DFT results

orthorhombic CaMo2O4 [No. 63]; HSE06; electronic DOS in a window of about ±0.4 eV centered on the Fermi energy: 0.171 states/eV per atom
orthorhombic AlCu [No. 65]; LDA; electronic DOS in a window of about ±0.4 eV centered on the Fermi energy: 0.290 states/eV per atom